Calculated properties

Q: What does SevenNet-0 (machine-learned potential) give for the (001) surface of ZnSb2O6 (P42/mnm) (9.3 Å film)?
A: The surface energy γ is 1.69 J/m2.

Q: What does DFT-PBE give for MnZnTe2 (11-20) (R3m, rhombohedral) (8.7 Å thick layer) (remark: not the ground state; doubtful: it includes the strain energy of another functional's geometry)?
A: The surface energy γ is 0.32 J/m2.

Task: estimate the DFT-PBE result for hexagonal cadmium telluride (10-10) (12.1 Å thick layer).
Answer: surface energy γ 0.18 J/m2

Task: estimate the PET-MAD-S 1.6 (machine-learned potential) result for the (010) face of TlVO3 (thallium metavanadate) (Pbcm, orthorhombic) (11.0 Å thick layer).
Answer: surface energy γ 0.27 J/m2

Task: estimate the MACE-MPA-0 (machine-learned potential) result for Ag3SnP7 (010) (P21/m, monoclinic) (16.5 Å thick layer).
Answer: surface energy γ 0.62 J/m2

Q: What does DFT-r2SCAN give for the (100) surface of MoSi2-type Zr2Pd (I4/mmm) (5.0 Å film) (remark: doubtful: it includes the strain energy of another functional's geometry)?
A: The surface energy γ is 2.04 J/m2.

Task: estimate the RPBE result for B20 manganese monosilicide (001) (4.5 Å thick layer) (remark: doubtful: it includes the strain energy of another functional's geometry).
Answer: surface energy γ 1.85 J/m2

Q: What does DFT-PBE give for VTaC2 (110) (P4/mmm, tetragonal) (8.7 Å thick layer)?
A: The surface energy γ is 1.37 J/m2.

Task: estimate the MACE-MPA-0 (machine-learned potential) result for MnP-type chromium phosphide (010) (Pnma, orthorhombic) (7.5 Å thick layer).
Answer: surface energy γ 1.93 J/m2

Task: estimate the MACE-MPA-0+D3(BJ) (machine-learned potential) result for Sr2HfSnO6 (100) (I4/m, tetragonal) (11.4 Å thick layer).
Answer: surface energy γ 1.50 J/m2

Task: estimate the DFT-r2SCAN result for B2 TiCo (110) (6.3 Å thick layer) (remark: doubtful: it includes the strain energy of another functional's geometry).
Answer: surface energy γ 2.31 J/m2

Task: estimate the PET-MAD-S 1.6+D3(BJ) (machine-learned potential) result for Ag3Cl2Br (100) (Immm, orthorhombic) (8.0 Å thick layer).
Answer: surface energy γ 0.50 J/m2

Q: What does DFT-PBEsol give for the (010) surface of W2Si3Ge (Amm2) (9.1 Å film)?
A: The surface energy γ is 2.34 J/m2.

Task: estimate the MACE-MPA-0 (machine-learned potential) result for W2MoSi6 (110) (Fmmm, orthorhombic) (3.9 Å thick layer).
Answer: surface energy γ 2.18 J/m2

Task: estimate the DFT (LDA) result for alpha-zirconium (10-11) (12.1 Å thick layer).
Answer: surface energy γ 1.82 J/m2
Experimentally, Zr (α (hcp), P63/mmc) has a mean surface energy of 1.9 J/m².

Q: What does PW91 give for the (10-10) surface of wurtzite CuI (P63mc) (3.6 Å film)?
A: The surface energy γ is 0.15 J/m2.